A surface Mo atom (bonded to 10 Mo, and to Si of the adsorbate; 0.1 Å above the adsorbate-free surface's top heavy atom) beside the adsorbed product of the step SiH2* → SiH* + H* (earlier: SiH4 dissociates at its bond to H, then the fragment gives H to the face) on adsorbate-free Mo (110) facet (coverage = 0.89/nm2) was studied in r²SCAN on r²SCAN+rVV10 geometries (remark: the product may have lower forms), where its Mo Bader charge (ground state) equals 0.10 e and its QTAIM charge of Mo in the presence of the core hole, including the hole's charge equals -0.34 e.